Simulation summary

- thiospinel CoRh2S4: r²SCAN and HSE06 ω_LO,max 353 cm^-1
- Dy3WO6(BO3) [P63]: DFT-r2SCAN centroid of the Dy-projected phonon DOS 134 cm^-1, centroid of the W-projected phonon DOS 204 cm^-1, centroid of the B-projected phonon DOS 924 cm^-1, centroid of the O-projected phonon DOS 471 cm^-1